Simulation summary

r2SCAN run on amorphous InGaZnO4 of low density (5.24 g/cm³), O atom (bonded to 1 In, 1 Ga and 1 Zn; 3.94 Å from the defect) at an O vacancy (charge +2; the missing O was bonded to 1 In and 2 Zn; nearest metals Zn at 2.2 Å, In at 2.4 Å, Zn at 3.0 Å, Ga at 3.1 Å and Ga at 3.2 Å) (remark: such values missed their lab check; a learned potential made the glass) finished: NQCC C_Q for ¹⁷O = 4.24 MHz, asymmetry parameter η of the electric field gradient tensor = 0.68